{"compound": "a-InGaZnO4 functionalized with OH at 6.9 groups/nm²", "system": "surface Ga atom (bonded to 3 O, and to O of the adsorbate; 1.1 Å below the adsorbate-free surface's top heavy atom) beside the adsorbed product of the step O-AlMe(OiPr)* + H2O → O-Al(OH)(OiPr)* + CH4 (earlier: AlMe2(OiPr) monomer binds at O-H and loses Me as CH4), 0.86 nm⁻² coverage", "method": "HSE06 ΔSCF on r2SCAN+rVV10 geometries", "remark": "its lab check passed, but had no case like this; one small patch, and a learned potential made the glass; the surface is metastable, as it has a lower form; its calibration, in a metal, may not carry over; the product may have lower forms", "Ga 2p3/2 BE (vs. E_vac of the adsorbate-free surface, one-point calibration to experiment) [eV]": 1122.70}